When the (110) chalcopyrite GaAgS$_{2}$ surface (thickness t = 4.0 Å) is calculated with r2SCAN meta-GGA, the VBM depth below vacuum is 6.49 eV.

We ran DFT (PBEsol) on Ta substituting for Nb in ZrNbRuC [P-6m2] (1 in 8) and found that its substitutional energy is -0.18 eV.

We ran DFT (PBEsol) on the (100) ZrSc$_{2}$O surface [Cmmm, No. 65] (thickness t = 4.8 Å) and found that its work function φ is 3.44 eV.

We ran rVV10 on Cl substituting for S (site 6 of 6) in Mo3ReS6Te2 [P1] (1 in 12) and found that its substitutional energy is 0.60 eV.

We ran PET-OMAD-S+D3(BJ) (machine-learned potential) on Al$_{4}$PAsSb$_{2}$ [P3m1, No. 156] (remark: without LO-TO splitting) and found that its maximum zone-center phonon frequency (no LO-TO splitting) is 421 cm^-1.

When AuAgCu2 [Pmmm] is calculated with rVV10 (remark: doubtful: it includes the strain energy of another functional's geometry), the formation energy from the elements is 0.05 eV/atom.

We ran HISS on a neutral Y$_\text{i}$ center in AlCuPtY$_{3}$Mg$_{3}$ [P3, No. 143] (27 atoms per supercell) and found that its DOS within ~0.4 eV of E$_{F}$ is 0.450 states/eV per atom.

When the (001) Au$_{2}$Nb surface [I4/mmm, No. 139] (thickness t = 12.1 Å) is calculated with HISS (remark: doubtful), the DOS within ~0.2 eV of E$_{F}$ is 0.570 states/eV per atom.

When the (101) surface of Zr2Sn [I4/mcm] (6.6 Å film) is calculated with v2-sregTM, the computed E$_{g}$ is 0.00 eV.

When the (100) surface of SrAu2SiSe4 [I222] (16.4 Å film) is calculated with HSE06 hybrid DFT, the EA is 3.51 eV.

When the (110) InCuAgHf surface [F$\bar{4}$3m, No. 216] (thickness t = 11.5 Å) is calculated with r2SCAN+SOC (remark: doubtful: it includes the strain energy of another functional's geometry), the surface formation energy is 1.32 J m-2.

We ran r2SCAN+D3(BJ) on a two-dimensional (2D) nanosheet of ordered InTe$_{0.5}$Se$_{0.5}$ [P$\bar{3}$m1, No. 164] (2L) and found that its VBM depth below vacuum is 5.74 eV.

We ran r2SCAN meta-GGA on the (11$\bar{2}$0) GaHf$_{2}$N surface [R$\bar{3}$m, No. 166] (thickness t = 7.9 Å) and found that its surface formation energy is 2.01 J m-2.

When the (110) Bi$_{4}$Y$_{5}$S surface [I4/m, No. 87] (thickness t = 6.8 Å) is calculated with HSEsol, the computed E$_{g}$ is 0.00 eV.

When a P$_\text{Se}$ center (site 3 of 4) in Mn$_{3}$Se$_{4}$Te$_{2}$ [P3m1, No. 156] (substitution level 1/16) is calculated with rVV10, the DOS within ~0.4 eV of E$_{F}$ is 0.568 states/eV per atom, the spin polarization near the Fermi level is -0.84 %, the total spin magnetic moment of the cell is 34.93 μ_B and the highest spin moment of any atom is 3.147 μ_B.

We ran DFT-LDA on a neutral S$_\text{Se}$ center (next to 2 Cu and 2 In) in InCu$_{2}$Se$_{2}$S [Cc, No. 9] (36 atoms per supercell) and found that its DOS within ~0.4 eV of E$_{F}$ is 0.474 states/eV per atom.